barium calcium titanium oxide BaCaTi$_{2}$O$_{6}$ [No. 38], in the unit cell of BaSrTi$_{2}$O$_{6}$ | r2SCAN meta-GGA | hole mass (harmonic mean over directions): 1.253 m_e
HfZr$_{2}$SiO$_{8}$ [No. 25] | RPBE | hole mass (harmonic mean over directions): 1.400 m_e
copper indium gallium oxide Cu$_{4}$InGa$_{3}$O$_{8}$ [No. 164] | DFT (PBEsol) (remark: doubtful) | hole mass (harmonic mean over directions): 3.166 m_e
SnSi7C8 [R3m], +2% uniaxial strain along [11-20], other dimensions held | DFT (PBE) | hole mass (harmonic mean over directions): 0.613 m_e | energy relative to the unstrained cell: 5.793 meV/atom | uniaxial stress, positive in tension: 8.136 GPa
LiNbO3-type MgTiO$_{3}$ [No. 161] | mBJ | hole mass (harmonic mean over directions): 2.696 m_e
HfSnO4 [P-4m2] | DFT-LDA | hole mass (harmonic mean over directions): 1.820 m_e
strontium rhenium hydride Sr$_{3}$ReH$_{7}$ [No. 194], +3% strain applied along the [0001] axis | DFT (PBEsol) | hole mass (harmonic mean over directions): 2.357 m_e | energy relative to the unstrained cell: 3.279 meV/atom | uniaxial stress, positive in tension: 2.571 GPa
ordered Ga$_{0.5}$Al$_{0.5}$N [No. 160], +2% equibiaxial strain in (0001) | DFT-LDA | hole mass (harmonic mean over directions): 0.484 m_e | energy relative to the unstrained cell: 12.44 meV/atom | mean in-plane stress, positive in tension: 8.975 GPa
SnSi$_{5}$C$_{6}$ [No. 156], -2.4% equibiaxial strain in (0001) | PBE+D3 | hole mass (harmonic mean over directions): 0.608 m_e
zirconium platinum sulfide ZrPtS$_{4}$ [No. 10], -1.5% strain applied along the [010] axis | DFT (PBEsol) | hole mass (harmonic mean over directions): 0.524 m_e
CSn$_{2}$N$_{4}$ [No. 6] | r2SCAN meta-GGA (remark: doubtful) | hole mass (harmonic mean over directions): 1.158 m_e
olivine LiCdPO$_{4}$, -2.25% strain applied along the [100] axis | DFT (PBEsol) (remark: doubtful) | hole mass (harmonic mean over directions): 2.362 m_e
ordered MoS$_{0.5}$Se$_{1.5}$, 2D form, biaxially strained in plane by -1.6% | r2SCAN meta-GGA | hole mass (harmonic mean over directions): 0.634 m_e | energy relative to the unstrained cell: 8.228 meV/atom | mean in-plane stress, positive in tension: -2.597 N/m
cubic LaAlO$_{3}$, +1.5% strain applied along the [110] axis | PBE+D3(BJ) | hole mass (harmonic mean over directions): 0.862 m_e | energy relative to the unstrained cell: 2.635 meV/atom | uniaxial stress, positive in tension: 5.110 GPa
LaLuO3 [R-3c] | DFT (PBE) | hole mass (harmonic mean over directions): 0.908 m_e
CdZn2Se3 [P3m1] | GLLB-SC | hole mass (harmonic mean over directions): 0.353 m_e
In$_{3}$AlP$_{3}$As [No. 156], +1.5% uniaxial deformation along [0001], cell otherwise fixed | GLLB-SC | hole mass (harmonic mean over directions): 0.208 m_e
HfSiC$_{2}$ [No. 186] | DFT (PBE) | hole mass (harmonic mean over directions): 0.420 m_e
Zr3HfO8 [Pmm2] | WC (remark: doubtful) | hole mass (harmonic mean over directions): 1.711 m_e
ordered Hf$_{0.5}$Zr$_{0.5}$O$_{2}$ [No. 115] | vdW-DF-cx (remark: doubtful) | hole mass (harmonic mean over directions): 1.587 m_e
In$_{2}$Ga$_{2}$SSe$_{3}$, 2D form | GLLB-SC (remark: doubtful) | hole mass (harmonic mean over directions): 3.028 m_e
magnesium cadmium tin oxide Mg$_{2}$Cd$_{3}$Sn$_{3}$O$_{8}$ [No. 5] | DFT (PBEsol) | hole mass (harmonic mean over directions): 0.732 m_e
Ga$_{2}$B$_{3}$P$_{5}$ [No. 44], +2.4% strain applied along the [001] axis | r2SCAN meta-GGA | hole mass (harmonic mean over directions): 0.300 m_e
ordered Ga$_{0.75}$Al$_{0.25}$P [No. 156] | r2SCAN meta-GGA | hole mass (harmonic mean over directions): 0.311 m_e